Computed values

trigonal Hf2SnS4Se2 (P3m1), Bi dopant on a S site (site 4 of 4), sublattice concentration 1/16 / r2SCAN+D3(BJ) / theoretical gap between filled and empty levels 0.000 eV
triclinic Pb4Sn2S3Se3 (P1), Ga dopant on a Pb site (site 4 of 4), sublattice concentration 1/8 / HSE06 / theoretical gap between filled and empty levels 0.000 eV
Rb2CdCl2Br2 (I4/mmm), Te substituting for Br, 1 in 10 / DD-r2SCANH / theoretical gap between filled and empty levels 3.056 eV / net spin moment of the cell 1 μB / largest spin moment on one atom 0.608 μB
monoclinic gallium aluminum arsenide Ga3Al5As8 (Cm), neutral As-on-Ga antisite defect (site 2 of 2), 64-atom host supercell / DD-PBE0+SOC / theoretical gap between filled and empty levels 0.896 eV
GaAl5N6 (P3m1), neutral N vacancy (site 4 of 6), 48-atom cell / HSEsol / theoretical gap between filled and empty levels 0.000 eV
In6GaAs3Sb4 (P1), Te substituting for As (next to 1 Ga and 3 In), 1 in 6 / r2SCAN / theoretical gap between filled and empty levels 0.000 eV
triclinic potassium tin hydride KSnH (P-1), In dopant on a Sn site, sublattice concentration 1/12 / LDA / theoretical gap between filled and empty levels 0.000 eV
trigonal strontium ruthenium oxide SrRu2O6 (P-31m), Al dopant on an O site, 16.7% Al substitution / PBEsol / theoretical gap between filled and empty levels 0.000 eV
AgCNS (Pnnm), Cd substituting for Ag, 1 in 8 / GW (G₀W₀@r2SCAN) / theoretical gap between filled and empty levels 1.432 eV
orthorhombic Sn2Ge3Si3 (Amm2) / r2SCAN+rVV10+SOC / theoretical gap between filled and empty levels 0.018 eV
trigonal Ga8TeSe6S (P3m1), neutral Ga monovacancy (site 3 of 8), 48-atom host supercell / rVV10 / theoretical gap between filled and empty levels 0.000 eV
trigonal barium hafnium iron oxide Ba3HfFe2O9 (P-3m1), neutral Fe monovacancy, 30-atom host supercell / optPBE-vdW / theoretical gap between filled and empty levels 0.000 eV